Calculated properties

Ca2Ir2GaAl (space group C2/c), (001) facet, film 6.2 angstroms in thickness
functional: BLYP
DOS within ~0.2 eV of EF: 0.527 states/eV per atom